LaNbO4 in I41/a, (001) surface, 8.6 Å film
functional: HSE06@PBE
EA: 2.05 eV

GaSe, nanosheet
functional: DFT (PBE)
EA: 3.81 eV

ordered SnS0.5Se1.5 in #6, nanosheet, 3L
functional: PBE+D3
remark: doubtful
EA: 5.78 eV

rock-salt CsCl(001) surface, slab thickness = 3.4 Å
functional: r2SCAN+D3(BJ)
EA: 0.72 eV